DFT results

Compound, Symmetry, Case, Theory, Remark, D(E) averaged from about 0.4 eV below to about 0.4 eV above E_F [states/eV per atom]
monoclinic AlB3N3As, Pm, -, DFT-HSE06, -, 0.122
tetragonal ZrNiGe2, P4/nmm, "neutral Zr_Ni, periodic cell with 32 atoms", DFT-PBEsol, -, 0.534
SrRh4Si3, P4/mmm, "neutral Rh vacancy, 32-atom cell", HSE12s, -, 0.321
tetragonal CaNiCN, P4/nmm, "B_N, 1 of 8 replaced", MS1, -, 0.316
trigonal AgAl5, P-3m1, "Si_Al (site 1 of 3), 1 of 20 replaced", TM, -, 0.385
trigonal SrCaZn2Si2, P-3m1, "neutral V_Ca, periodic cell with 24 atoms", DFT-PBEsol, -, 0.386
V5RhSi2, P-4m2, "Ru substituting for Rh, 1 in 4", rev-vdW-DF2, -, 0.664
YRhPt, C2/m, -, DFT (LDA), -, 0.759
tetragonal titanium trialuminide, I4/mmm, -, LAK, -, 0.342
Co3GaC, Pm-3m, "Si substituting for Ga, 1 in 7", DFT-r2SCAN, -, 0.747
InAl5N4P2, Cm, "neutral Al vacancy (site 1 of 5), 36-atom cell", DFT-r2SCAN, doubtful, 0.064
monoclinic Pt2Se3, C2/m, -, HSE06+D3(BJ), -, 0.189
tetragonal Ti3Cu2Al, P4/mmm, "neutral H_i, periodic cell with 24 atoms", TPSS, -, 1.004
trigonal SrAgCu2Sb2, P-3m1, "K_Sr, 1 of 4 replaced", r²SCAN+D3(BJ)+SOC, -, 0.382
tetragonal Nb5W4, I4/mmm, -, MS0, -, 0.772
Ti2STe3, Pm, "Bi substituting for Te (site 2 of 3), 1 in 12", MS-PBEl, -, 0.430
δ′-dititanium nitride, I41/amd, "vanadium-on-Ti substitution, with 5% vanadium", DFT-PBEsol, -, 0.488
tetragonal MgNi2P2, I4/mmm, "Al_Ni, 1 of 10 replaced", DFT (LDA), -, 0.335
Ga4NP3, Pmm2, "Te substituting for P (site 2 of 2), 1 in 12", DFT-PBEsol, -, 0.104
hexagonal Mg3In, P63/mmc, "Ge_In, 1 of 12 replaced", DFT-r2SCAN, -, 0.403
triclinic Ba3Ag8Ga3, P-1, "Ca_Ba (17-fold site), 1 of 6 replaced", DFT-r2SCAN, -, 0.449
hexagonal Ti4SiC2Sb, P-6m2, "neutral Si_C, periodic cell with 32 atoms", DFT-PBEsol, -, 0.489
Mg5AgSn4, P4/mmm, "neutral H interstitial, 40-atom cell", r²SCAN+SOC, -, 0.382
orthorhombic Zr2CoSi, Pmc21, "neutral V_Zr (next to 4 Co and 3 Si), periodic cell with 32 atoms", DFT-HSE06, -, 0.582